Calculated properties

HSE06-D3(BJ)//r²SCAN+rVV10 gives the reaction Mg-O-H* + SiH3(NiPr2) → Mg-O-SiH3* + HNiPr2 (next cycle's ligand exchange; following O-H* + MgCp2 → O-Mg(C5H5)* + CpH and then O-Mg(C5H5)* + H2O → O-Mg(OH)* + CpH; the grafted Mg is bonded to two O and one OH of the surface) on (101) surface of α-cristobalite SiO2 with 4.9 Q³ silanols per nm² (slab area 1.63 nm² per cell) (remark: not checked against measurements; the by-product is still bonded; the reference surface relaxed to a lower form; the starting fragment isn't quite the equation's; the surface rearranged as it relaxed) a net energy change for adsorption plus surface reaction, starting from separated reactants and excluding product desorption of -0.73 eV and an energy change on desorption of the product molecule (adsorbed → gas) of 0.12 eV.
RPBE on rescaled r²SCAN geometries predicts that a free-standing 1.25 nm thick (0001) film of Pd2Si in P-62m (7 atomic layers, both faces Pd/Si-terminated and cut 1.75 Å above the next Pd/Si layer, 300 K, current along [1-100]) (remark: not checked against measurements) has a Sharvin conductance per unit width with E_F shifted by -0.2 eV of 5.40 G₀/nm, a Sharvin conductance per unit width with E_F shifted by -0.1 eV of 4.34 G₀/nm, a Sharvin conductance per unit width with E_F shifted by +0.1 eV of 4.49 G₀/nm and a Sharvin conductance per unit width with E_F shifted by +0.2 eV of 5.38 G₀/nm.
ωB97M-V/SMD//B3LYP-D4 predicts that the HF/HCl-driven Si-O bond-breaking step of Si(OH)2-O within the strained SiO2 model ring Si(OH)2O(SiH2O), in water (3 additional explicit water molecules, 1 M preassociated etchant, associative pathway) (remark: this method missed its lab check; a structure keeps a stray imaginary mode) has an electronic energy change on forming the intermediate adduct from the isolated reactants of -84.3 kJ mol⁻¹.
DFT (PBEsol) predicts that a random distribution of Ir on the Co sublattice of CoSi2 in Fm-3m (2.9 defects per 100 lattice sites, i.e. 9% of the Co sublattice) has a typical nearest-neighbor distance d(Ir–Ir) of 3.85 Å, a typical nearest-neighbor distance from Ir to Co of 3.77 Å, a typical nearest-neighbor distance from Ir to Si of 2.42 Å, a typical nearest-neighbor distance d(Co–Co) of 3.74 Å, a typical nearest-neighbor distance from Co to Si of 2.29 Å and a typical nearest-neighbor distance d(Si–Si) of 2.60 Å.
RPBE//r²SCAN+rVV10 predicts that the reaction O(surface) + 2 HF(g) → 2 F(surface) + H2O(g) on fluorinated monoclinic HfO2(001), with 7.6 bridging F per nm², after replacing 1.9 O per nm² by 2 F each (1.05 nm² cell) (remark: not checked against measurements; a rebuilt layer, which a real surface needn't reach; the starting surface has a lower form) has a ΔE_r averaged over coverage from 0 to this value of -1.34 eV and an average ΔE of reaction over the coverage range from 0.9 per nm² to the present coverage of -1.27 eV.
TASK predicts that a P vacancy near the interface of Al2O3 on In-terminated InP(001) (7.9 Å into the InP from interface 2, the lower cation-terminated (001) face of InP against Al2O3, at a site bonded to 4 In) (remark: one site in one model; the same calculation in HSE06 missed its lab check) has a thermodynamic charge-state transition energy (+1/-1) from the valence band top of InP of 0.77 eV.
DFT (r2SCAN) gives intergranular diffusion of magnesium along the Σ5(310)[001] symmetrical tilt boundary of bcc molybdenum (remark: this method missed its lab check) an energy of the segregated solute minus that at its most stable site in bulk Mo of -0.23 eV.
LAK on r²SCAN geometries gives an O atom (bonded to 1 In and 2 Ga; 3.37 Å from the defect) at interstitial H (charge +1; as a hydroxyl; nearest metals In at 2.5 Å, Ga at 2.6 Å, Zn at 2.6 Å, In at 2.6 Å and In at 2.7 Å) in amorphous indium gallium zinc oxide with an atomic ratio of In:Ga:Zn = 3:1:1 (remark: such values missed their lab check; a learned potential made the glass) a ¹⁷O quadrupole coupling constant (C_Q) of 4.58 MHz.
PBEsol ΔSCF on r²SCAN+rVV10 geometries gives a surface Co atom (bonded to 9 Co, and to C of the adsorbate; 0.1 Å above the adsorbate-free surface's top heavy atom) beside intact adsorbed W(CO)6 on bare Co(0001) (coverage 1.19 per nm²) (remark: its lab check passed, but had no case like this; at best metastable, as a reacted form is lower; about the mean of a spin-split line) a binding energy offset of the cobalt 2p3/2 photoemission peak from the substrate's own peak of 0.08 eV.
r²SCAN ΔSCF on r²SCAN+rVV10 geometries predicts that a C atom (in CH3Al; bonded to 3 H and Al) of the adsorbed product of the step O-H* + O-AlMe2* → (O)2AlMe* + CH4 (earlier: AlMe3 monomer binds at O-H and loses Me as CH4) on hydroxyl-covered (0001) face of alpha-Al2O3 bearing 15.3 bridged OH groups per square nanometre (adsorbed at a surface density of 0.73 × 10¹⁴ per cm²) (remark: not checked against measurements; the product may have lower forms) has a C 1s core-level shift with respect to C bound to 3 H and Al in gaseous TMA of -1.68 eV and a C 1s core-electron binding-energy shift excluding final-state relaxation, relative to C coordinated by 3 H and Al in gas-phase AlMe₃ of -0.94 eV.
rev-vdW-DF2 predicts that Al(CH3CH(CH2)CH3)F2* → Al(CH3CH(CH2)CH3)F* + F* on the Al/Ru-terminated RuAl(110) surface has a length of the breaking Al-F bond in the transition state of 2.79 Å, an abs(ν_imag) at the TS, rigid slab of 87 cm^-1, a total net Bader charge of the adsorbed species in the TS geometry of -0.16 e and a ΔE_ZPE‡ for the forward reaction of -0.02 eV.
transition-state theory on RPBE with r²SCAN+rVV10's prefactor gives a single Ti adatom on Cu(110) under 3% of biaxial tension (remark: not checked against measurements; the adatom is metastable, as it's lower once it enters or rearranges the surface) a hop frequency per pathway in the easiest direction at 25 °C of 7.5e+09 s⁻¹, a hop frequency per pathway in the easiest direction at 100 °C of 2.4e+10 s⁻¹ and a hop frequency per pathway in the easiest direction at 250 °C of 9.1e+10 s⁻¹.